{"compound": "pristine (010) facet of Pnma NiSi (smallest lattice constant b)", "system": "surface Si atom (bonded to 4 Ni and Si, and to O of the adsorbate; 0.1 Å above the adsorbate-free surface's top heavy atom; one of 2 alike) beside reacted acetic acid (split into C2H3O (on Ni and Si) and OH (on Si)), coverage 0.89 per nm²", "method": "r2SCAN+rVV10", "remark": "the thin slab distorts; the surface is metastable, as it has a lower form; other products may be lower", "min. Si-Ni bond distance [Å]": 2.27, "distance from Si to its farthest bonded Ni neighbor [Å]": 2.41, "d(Si–Si) [Å]": 2.57, "Si(surface)-O(adsorbate) bond distance [Å]": 1.65}